DFT results

r2SCAN+rVV10 gives an isolated slab of 5 cation layers cleaved from bulk Fm-3m fluorite CeO₂ parallel to (111) (1 × 3 O removed and 1 × 2 N added per 51 Å² of each surface) (remark: not checked against measurements) a distance between cation planes 1 and 2, counting inward from the surface (average of top and bottom faces) of 3.065 Å and a distance between cation planes 2 and 3, counting inward from the surface (average of top and bottom faces) of 3.133 Å.
r2SCAN+rVV10 gives a free-standing (100) film of 6 cation layers cut from antipolar orthorhombic (Pbca) Hf0.5Zr0.5O2 (indexed on a 10.0 × 5.2 × 5.1 Å cell, Hf and Zr in alternate planes, with 2 HCl taken up on each face per 27 Å² cell) (remark: not checked against measurements) a distance between cation planes 1 and 2, counting inward from the surface (average of top and bottom faces) of 2.301 Å, a distance between cation planes 2 and 3, counting inward from the surface (average of top and bottom faces) of 2.697 Å and a distance between cation planes 3 and 4, counting inward from the surface (average of top and bottom faces) of 2.314 Å.